1. ScBiO3 (space group R3c): MACE-MPA-0+D3(BJ) (machine-learned potential) formation energy -2.61 eV/atom
2. lutetium tantalum oxide LuTaO4 (space group Pc, monoclinic): RPBE hole mass (harmonic mean over directions) 2.507 m_e
3. Zr3CN2 (space group C2/m, monoclinic), under +5.4% shear between [001] and [010]: WC calculated band gap 0.00 eV
4. ordered Sc0.75In0.25N (space group Cmmm, orthorhombic): GW (G0W0@PBE) calculated smallest direct gap 1.671 eV
5. strontium indium vanadium sulfide Sr2InVS6 (space group Pmm2, orthorhombic): HSE06 calculated band gap 0.60 eV
6. magnesium gallium antimonide MgGa2Sb2 (space group R-3m, rhombohedral): WC volume 26.4 Å³/atom
7. MnP-type CoP: LDA density of states within about 0.2 eV of the Fermi level 0.498 states/eV per atom
8. rhombohedral BiAlO3 (space group R3c), -1.2% uniaxial strain along [0001]: PW91 hole mass (harmonic mean over directions) 1.393 m_e
9. Sc-Ni-Sn compound Sc2Ni2Sn (space group P4/mbm, tetragonal), ε = +1.5% along [001], all other strain components zero: LDA calculated band gap 0.00 eV
10. Co (space group Fm-3m, cubic), uniaxial strain ∥ [111]: -0.75%: MACE-MPA-0 (machine-learned potential) energy relative to the unstrained cell 0.689 meV/atom, uniaxial stress, positive in tension -2.716 GPa
11. Sr2PbZrO6 (space group P4/mmm): PBEsol volume 14.6 Å³/atom
12. GeSiO4 (space group P21212), at 2 GPa: PBE longest distance from Si to its first shell of neighbours 1.842 Å, change in volume -0.758 %
13. Si2C (space group P-3m1): PET-OMAD-S (machine-learned potential) formation energy 1.02 eV/atom
14. Pt-Fe compound PtFe3 (space group P4/mmm, tetragonal), lattice parameters set to MnFe3 values: PBEsol (remark: without LO-TO splitting) highest zone-center phonon frequency 311 cm-1
15. SiGeP2O (space group P21): PBEsol volume 18.5 Å³/atom
16. MgVAsO6 (space group Cm, monoclinic): optB88-vdW hole mass (harmonic mean over directions) 2.219 m_e
17. WC (space group Fm-3m): PBEsol bulk modulus 392 GPa; vs measured: WC (P-6m2): bulk modulus = 421 GPa
18. Sc2PbSnO6 (space group P4/mmm): PBE density of states within about 0.2 eV of the Fermi level 0.746 states/eV per atom
19. tin magnesium sulfide SnMgS2 (space group P-6m2, hexagonal): r2SCAN (remark: doubtful: it includes the strain energy of another functional's geometry) formation energy -0.78 eV/atom
20. lutetium gold germanide LuAuGe (space group P6_3mc, hexagonal), uniaxial strain ∥ [11-20]: +0.75%: revPBE (remark: doubtful) density of states within about 0.2 eV of the Fermi level 0.149 states/eV per atom
21. WTaGe2Si2 (space group P4mm, tetragonal): r2SCAN volume 14.7 Å³/atom
22. RbGeBrI2 (space group Cm): PBEsol hole mass (harmonic mean over directions) 0.125 m_e
23. Al2NP (space group R3m, rhombohedral): SevenNet-0 (machine-learned potential) formation energy -0.73 eV/atom
24. molybdenum cobalt nickel phosphide Mo2CoNiP2 (space group P-62m, hexagonal), +1% (0001) biaxial strain: r²SCAN+rVV10 density of states within about 0.4 eV of the Fermi level 0.616 states/eV per atom